Simulation summary

Calculations on a neutral Cu interstitial in Cu2O3 [Cmmm] (30-atom cell) with GAM yield a density of states within about 0.4 eV of the Fermi level of 0.638 states/eV per atom, a spin polarisation near the Fermi level of -5.78 %, a net spin moment of the cell of 5.356 μB and a largest spin moment on one atom of 0.383 μB.